Task: estimate the r2SCAN result for antiperovskite Na3OCl.
Answer: bulk modulus 37 GPa

In the lab, SrTe (Fm-3m) shows a density of 4.83 g/cm³ (rock-salt) and a cohesive energy of 165 kcal/mol.
Task: estimate the r2SCAN result for rock-salt strontium telluride.
Answer: density 4.74 g/cm³, energy above competing phases -338 meV/atom and cohesive energy 4.07 eV/atom